A complex of a Si dopant on a Zr site and a Si dopant on a Zr site (SiZr–SiZr) in m-zirconium dioxide (charge -1, spin 1/2, about C1 symmetry, nucleus: Zr with 7 O at 2.02 to 2.29 Å, 3.26 Å from the atom with the most spin) was studied in DD-PBE0 on HSE06 geometries (remark: not checked against measurements; this charge is never the stable one), where its ⁹¹Zr quadrupole coupling constant C<sub>Q</sub> equals 23.4 MHz.
An H atom (neighbours Zn at 1.61 Å (which has 4 O), Ga at 1.76 Å (3 O); nearest O at 2.53 and 2.68 Å) at an O vacancy holding one H (charge -1; as H on metal; the missing O was bonded to 2 Ga and 1 Zn; nearest metals Ga at 1.4 Å, Ga at 2.1 Å, Zn at 2.6 Å, Ga at 2.9 Å and Ga at 3.1 Å) in In-Ga-Zn oxide (amorphous, 1:2:1 metal atomic ratio) was studied in r²SCAN (remark: such values missed their lab check, which had only other elements; a learned potential made the glass; it may ionize in a larger cell; metals trap two of the electrons, and in HSE06 such forms are almost never as stable as charge +1), where its ²H QCC (C_Q) equals 0.077 MHz and its EFG asymmetry parameter η equals 0.15.
GaAlAs2 (P-4m2) with Zn on 12.5% of the Ga sites (1.4×10²¹ cm⁻³) (ordered alloy, periodic array of neutral dopants, at the undoped r2SCAN lattice, no spin-orbit coupling) was studied in TASK on r²SCAN geometries (remark: the same calculation in HSE06 missed its lab check), where its rigid-band optical effective mass of the undoped host along the c axis at the same hole density equals 0.503 mₑ and its m*<sub>opt</sub> ⊥ c (rigid-band model of the undoped host at the same hole density) equals 0.503 mₑ.
the elementary step Al(CH<sub>3</sub>)<sub>2</sub>Cl* → Al(CH<sub>3</sub>)Cl* + CH<sub>3</sub>* over the Al/Co termination of CoAl(110) after deposition of 14.3 Al atoms per nm² (simulation cell of 0.91 nm² in the surface plane) was studied in optB88-vdW//rev-vdW-DF2 (remark: the same calculation in rev-vdW-DF2 missed its lab check on clean surfaces' barriers), where its apparent activation energy relative to the gas-phase reactant equals -1.62 eV.
A Zn atom (bonded to 4 O; 3.93 Å from the defect) at an O vacancy holding one H (charge -1; as H on metal; the missing O was bonded to 2 In and 1 Ga; nearest metals Ga at 1.6 Å, In at 1.7 Å, In at 2.4 Å, Zn at 3.3 Å and Zn at 3.7 Å) in In-Ga-Zn oxide (amorphous, 5:1:6 metal atomic ratio) was studied in HSE06 on r²SCAN geometries (remark: such values missed their lab check; a learned potential made the glass; it may ionize in a larger cell; metals trap two of the electrons, and in HSE06 such forms are almost never as stable as charge +1), where its ⁶⁷Zn quadrupole coupling constant (C_Q) equals 26.4 MHz.
Within r²SCAN, cubic vanadium mononitride (VN) in Fm-3m, no. 225 (tensile axis ∥ [100], all other σ<sub>ij</sub> = 0) (remark: in r2SCAN the structure is unstable, or nearly so, even before it's strained; run without spin, though a magnetic state lies lower at the highest stress) is found to have a length of the most stretched V–N bond at 12.5% tensile strain of 2.306 Å, a length of the most stretched V–N bond at 15% tensile strain of 2.357 Å, a length of the most stretched V–N bond at 17.5% tensile strain of 2.408 Å and a length of the most stretched V–N bond at 20% tensile strain of 2.460 Å.
Within GGA-PBEsol, In hopping between interstitial positions in bixbyite yttria (path: the lowest for long-range travel, charge +3) (remark: not checked against measurements) is found to have an activation energy for migration of 1.39 eV, a ΔV<sub>m</sub> (> 0 if the migration barrier rises under compression) of 5.8 Å^3, a biaxial strain sensitivity of the activation energy for migration, (001) plane, tension positive, signed minimum over orientations of -232 meV/%, a strain derivative of the migration barrier for biaxial strain in the (001) plane (tensile positive), maximum over orientations of 60 meV/%, a smallest signed change in migration barrier per unit tensile strain over all orientations, uniaxial stress along [110] of -180 meV/% and a highest change in migration barrier per unit tensile strain over all orientations, uniaxial stress along [110] of 68 meV/%.
Within r²SCAN, the As vacancy at the Ga core of the perfect 60° dislocation in cubic gallium(III) arsenide (GaAs) in F-43m, no. 216 (Burgers vector 1/2⟨110⟩, line along ⟨110⟩, glide plane (111), core structure: glide set, with a 5/7 ring and a single period, one defect per 16.0 Å of line) is found to have a distance from the dislocation core center to the most stable site, q = -1 of 3.2 Å and an excess Voronoi volume of its most stable site in the clean dislocation core, for charge state -1 of -5.9 %.
Within r²SCAN, C on O's site near the interface of amorphous Al2O3 on amorphous InGa3Zn2O8 (1.0 Å into the amorphous InGa3Zn2O8 from interface 1) (remark: one site in one model; a metastable level in HSE06; the glass itself may hold the carrier; a nearby site is lower; a lower state of another sort isn't counted; includes a wider rearrangement of the stack; an unsure charge correction; the same calculation in HSE06 missed its lab check) is found to have a thermodynamic charge-state transition energy (+4/+3) measured from the valence band top of amorphous InGa<sub>3</sub>Zn<sub>2</sub>O<sub>8</sub> of 1.64 eV.
As substituting for the Si of a Si dangling bond back-bonded to two N and one O, near the Si<sub>4</sub>O<sub>5</sub>N<sub>2</sub>/Si(001) interface (4.1 angstroms inside the Si<sub>4</sub>O<sub>5</sub>N<sub>2</sub> (amorphous) from interface 1) was studied in HSE (remark: one site in one model; shallow levels aren't counted), where its defect charge stable across the Si bandgap equals 0.00 e.
Within ωB97M(2) with measured sublimation enthalpies and rev-vdW-DF2's formation energy of the solid, the deposition of NiSi<sub>2</sub>(s) from Ni(CH<sub>2</sub>CHCH<sub>2</sub>)<sub>2</sub>(g) and 4 SiH<sub>2</sub>I<sub>2</sub>(g), releasing 2 SiI<sub>4</sub>(g), 2 CH<sub>3</sub>CHCH<sub>2</sub>(g) and 3 H<sub>2</sub>(g) (remark: the same calculation in ωB97M-V missed its lab check) is found to have a ΔH<sub>r</sub> at 298 K of -1.88 eV.
The band of the bend of OH bonded to Zn (one mode per cell) at the reacting site before the step Zn-O-H* + HfCl4 → Zn-O-HfCl3* + HCl (earlier: ZnMe2 binds at O-H and loses Me as CH4, then H2O replaces the grafted group's Me with OH, releasing CH4) on hydroxylated (101) face of α-cristobalite SiO<sub>2</sub> with 4.9 OH nm⁻² present as single silanols (lateral cell size 1.6 nm²) was studied in GGA-PBEsol (remark: not checked against measurements; rough, from few k-points), where its in-plane IR intensity per cell (x + y) equals 48 km/mol.
Within PBEsol ΔSCF on r²SCAN geometries, a complex of a substitutional Se dopant and a substitutional Au dopant (SeSi–AuSi) in diamond cubic silicon in Fd-3m, no. 227 (charge -1, atom: Au with 3 Si at 2.34 Å and 1 Se at 2.73 Å, part of the defect) (remark: such values missed their lab check, which had only other elements; the reference defect: the ground state's spin is unsure; one k-point can split like atoms by about 0.3 eV; the frozen core may make Au's shifts too large; less sure, as charge may have moved towards the hole) is found to have an Au 4f XPS chemical shift vs. Au on the Si site (q = -1) of -0.77 eV.
Ca migration by the vacancy mechanism in RuTi in Pm-3m (starting from Ca on Ru's site and a vacancy of Ru, whose lowest pair has Ca moved to Ti's site) was studied in PBEsol on r²SCAN geometries (remark: not checked against measurements; a structure wasn't relaxed in its final electronic state; an upper bound; activation energies built on it missed their lab check), where its barrier to long-range 3D migration equals 4.04 eV and its highest transition-state energy among the impurity hops, referenced to the ground-state impurity–vacancy complex equals 1.11 eV.
Within r²SCAN, substitutional vanadium on an tantalum site in a-Ta<sub>40</sub>W<sub>35</sub>Si<sub>25</sub> (site-averaged) (remark: a learned potential made the glass) is found to have a q<sub>Bader</sub>(V) of 0.80 e, a V Bader volume of 11.0 Å^3, a m_V of 0 μ_B and a nearest-neighbour distance from V of 2.44 Å.
Within r²SCAN on HSE06 geometries, a complex of a F dopant on an O site and an Al dopant on a Si site (FO–AlSi) in zircon-type ZrSiO<sub>4</sub> (charge -1, spin 1/2, about Cs symmetry, nucleus: O with 1 Si at 1.61 Å and 2 Zr at 2.19 to 2.21 Å, 2.21 Å from the atom with the most spin, mean of 2 alike) is found to have an integrated spin magnetization in the atom's Voronoi volume of 0.034 electrons.
Within HSE06-D3(BJ)//r²SCAN+rVV10, the etch reaction PbF2(s) + HNMe2(g) → PbF(NMe2)(g) + HF(g) of bulk PbF2 in Fm-3m (remark: only r2SCAN+rVV10 has a lab check's verdict) is found to have a net reaction energy per atom removed of 3.12 eV.
amorphous TiSi with one Ti atom replaced by B (site-averaged) was studied in RPBE on r²SCAN geometries (remark: not checked against measurements; a learned potential made the glass; sites were chosen for an easy hop of the host's atom), where its migration energy for exchange with a neighbouring Ti vacancy equals 1.05 eV.
the aqueous conversion of [La(SO4)(OH)(H2O)6] (distorted dodecahedral, singlet, ligand bound by 1 sulfuryl O) to [La(SO4)(OH)(H2O)3] (octahedral, singlet, ligand bound by 2 sulfuryl O) (balanced by liquid water; ligand, in any protonation state: sulfate) was studied in ωB97M-V/SMD//B3LYP-D4 with no outer waters (remark: not checked against measurements), where its standard-state Gibbs free energy change (25 °C) equals -4.4 kJ mol⁻¹.
Within r²SCAN+rVV10, polar orthorhombic (Pca21) Hf<sub>0.5</sub>Zr<sub>0.5</sub>O<sub>2</sub> with N on 3.12% of the anion sites and compensating vacancies on 1.56% of the O sites ((111) film, ε<sub>xx</sub> = ε<sub>yy</sub> = 0%, single SQS cell (Hf<sub>16</sub>Zr<sub>16</sub>O<sub>61</sub>N<sub>2</sub>), lowest unconstrained switching pathway found, 32 f.u. switched) (remark: not checked against measurements) is found to have a polarization reversal barrier of 45.2 meV per formula unit.
the conversion of aqueous [Cu(H<sub>2</sub>O)<sub>6</sub>]²⁺ to [Cu(C<sub>6</sub>H<sub>8</sub>N<sub>3</sub>O<sub>2</sub>)(H<sub>2</sub>O)<sub>4</sub>]⁺ with uptake of one C<sub>6</sub>H<sub>8</sub>N<sub>3</sub>O<sub>2</sub>⁻ and loss of 2 H<sub>2</sub>O (ligand, in any protonation state: L-histidinate) was studied in r²SCAN-D4/SMD//B3LYP-D4 with 12 explicit outer waters (remark: the same calculation in ωB97M-V/SMD missed its lab check; the method's mean absolute error on like measurements is 2.9 log units), where its log10 K<sub>assoc</sub> at T = 25 °C equals 16.3.
Within r²SCAN, an O atom (bonded to 1 In and 2 Ga; 3.37 Å from the defect) at an O vacancy (charge +2; the missing O was bonded to 3 Ga; nearest metals Ga at 2.2 Å, Ga at 2.3 Å, Ga at 2.3 Å, Ga at 3.4 Å and In at 3.4 Å) in amorphous InGaO_x (In/Ga = 1/5) (remark: such values missed their lab check; a learned potential made the glass; the sign means little, as η is near 1) is found to have a C_Q(¹⁷O) of -5.51 MHz and an EFG asymmetry parameter η of 0.91.
Within HSE, a Mn dopant on a Ti site (MnTi) in antiferrodistortive STO (charge 0, spin 3/2, about C1 symmetry, nucleus: Mn with 6 O at 1.86 to 1.96 Å, part of the defect and with the most spin) (remark: some of the distortion may be the host's own; its structure isn't quite that of the measured centre) is found to have an integrated spin magnetization in the atom's Voronoi volume of 2.887 electrons, a s-orbital spin population in the atom's PAW sphere of 0.015 electrons, a PAW-sphere p spin population of the atom of 0.027 electrons and a d contribution to the site's PAW-sphere spin magnetisation of 2.853 electrons.
A complex of an interstitial H atom and a C dopant on an O site (H<sub>i</sub>–C<sub>O</sub>) in β-gallium(III) oxide in C2/m, no. 12 (3-coordinate O site, mean O–Ga bond length 1.91 Å, spin-only moments 0 μB (charge +3) and 1 μB (charge +2), charge +3 in a higher-lying local minimum) was studied in HISS (remark: it has rearranged away from the named sites; one charge is never the lowest (negative U); such barriers missed their lab check, and real ones can be far lower), where its nonradiative electron capture barrier in the Marcus approximation, charge state +3 before capture equals 0.20 eV.